Computed values

the gas-phase reaction Zn(OEt)2 → ZnH(OEt) + MeCHO
functional: ωB97M-V//PBE0-D3(BJ)
remark: not checked against measurements
reaction enthalpy at 298 K: 75.3 kJ mol⁻¹
Gibbs free energy of reaction at 298 K and 1 bar: 23 kJ mol⁻¹
Gibbs free energy of reaction at 500 K and 1 bar: -14 kJ mol⁻¹
Gibbs free energy of reaction at 700 K and 1 bar: -52 kJ mol⁻¹

gas-phase reaction GaCp3 + H2O → GaCp2(OH) + CpH
functional: ωB97M-V//PBE0-D3(BJ)
remark: not checked against measurements
reaction enthalpy at 298 K: -12.5 kJ mol⁻¹
Gibbs free energy of reaction at 298 K and 1 bar: -21 kJ mol⁻¹
Gibbs free energy of reaction at 500 K and 1 bar: -28 kJ mol⁻¹
Gibbs free energy of reaction at 700 K and 1 bar: -35 kJ mol⁻¹

gas-phase reaction SiH2Br2 → SiH2Br + Br
functional: ωB97M-V//PBE0-D3(BJ)
remark: not checked against measurements
reaction enthalpy at 298 K: 380.7 kJ mol⁻¹

gas-phase reaction CH3CHNH → CH2CHNH + H
functional: PBE0-D3(BJ)
remark: not checked against measurements
reaction enthalpy at 298 K: 367.3 kJ mol⁻¹
reaction entropy at 298 K and 1 bar: 112 J/(mol K)